Computed values

AlInSc, (11-20)-oriented slab, about 14 Å thick, with gallium in place of the outermost aluminum
functional: PBEsol
vacuum work function: 4.24 eV

cubic TaH2 (tantalum dihydride) (#225), (111) surface plane, slab thickness = 10.4 Å
functional: HSE06
vacuum work function: 4.07 eV

(100) tetragonal CoLaBN surface (#129), slab thickness = 16.6 Å
functional: BLYP
vacuum work function: 2.72 eV

VMo3 (Immm), (010) surface, 10.9 Å film
functional: N12
vacuum work function: 4.26 eV

(100) orthorhombic InTeS surface (#63), slab thickness = 7.8 Å
functional: LDA
vacuum work function: 5.31 eV

(110) tetragonal Zn4Pt5Zr surface (#123), slab thickness = 8.2 Å
functional: HSE06
vacuum work function: 4.39 eV

(101) tetragonal ZnAg4Sc5 surface (#123), slab thickness = 6.6 Å
functional: r²SCAN
vacuum work function: 3.36 eV

SnZnCa, (001)-oriented slab, around 8 Å in thickness, indices relative to the ordered structure's axes, outermost Ca exchanged for Cd
functional: r²SCAN
vacuum work function: 3.95 eV

Al3IrNb2, (10-10)-oriented slab, around 9 Å in thickness, indices relative to the ordered structure's axes, outermost Al exchanged for Co
functional: HISS
remark: doubtful
vacuum work function: 3.96 eV

(100) tetragonal InNi2La2 surface (#127), slab thickness = 7.5 Å
functional: PBEsol
vacuum work function: 2.66 eV

(101) tetragonal Pt2Fe surface (#139), slab thickness = 13.2 Å
functional: MS1
vacuum work function: 4.91 eV

La2Rh2In3 (C2/m), (100) surface, 4.7 Å film
functional: HSE06
vacuum work function: 2.55 eV

Au6Ag2Zn3 (C2/m), (100) surface, 13.9 Å film
functional: HISS
vacuum work function: 4.62 eV

(100) tetragonal Sn2Co4YGe4 surface (#121), slab thickness = 9.8 Å
functional: HSE06
vacuum work function: 4.56 eV

(101) tetragonal HfSc2P2 surface (#127), slab thickness = 12.7 Å
functional: HSE12
vacuum work function: 3.66 eV

(100) orthorhombic WZrMn2O8 surface (#65), slab thickness = 9.7 Å
functional: r2SCAN+rVV10
remark: not the ground state
vacuum work function: 5.81 eV

(11-20) hexagonal NbCaB4 surface (#191), slab thickness = 4.6 Å
functional: r²SCAN
vacuum work function: 3.58 eV

RuRh3Co2 (P3m1), (11-20) surface, 4.0 Å film
functional: PBEsol
vacuum work function: 4.57 eV

(11-20) rhombohedral PdRbF6 surface (#166), slab thickness = 3.9 Å
functional: HSE03
vacuum work function: 9.79 eV

(001) tetragonal PdV surface (#129), slab thickness = 11.9 Å
functional: HSE06
vacuum work function: 4.99 eV

AuPt2, (0001)-oriented slab, t_film ≈ 14 Å, surface ∥ parent {111}_cubic
functional: r2SCAN+SOC
vacuum work function: 5.83 eV

(100) tetragonal Sn2IrRhBa surface (#119), slab thickness = 8.9 Å
functional: r2SCAN+SOC
vacuum work function: 3.79 eV

(110) tetragonal Zn4TaZr5 surface (#123), slab thickness = 4.7 Å
functional: r²SCAN
vacuum work function: 3.72 eV

(100) orthorhombic Co5Fe2Ge surface (#55), slab thickness = 9.7 Å
functional: HSE06
remark: doubtful
vacuum work function: 3.99 eV